Computed values

LDA run on perovskite-type SrHfO3 in which sodium replaces 1 of the strontium atoms and fluorine replaces 1 of the oxygen atoms in 8 formula units, lowest in energy of the configurations tested, no applied stress, space group Pm, referred to pseudocubic axes a ≤ b ≤ c (remark: not checked against measurements; includes local shifts around the defects) finished: average polar shift of Hf in the a direction = 0.021 Å, average b-axis polar displacement of hafnium atoms = 0.000 Å, avg. Hf polar shift ∥ c = 0.009 Å, P_ionic from formal oxidation states = 2.6 μC/cm2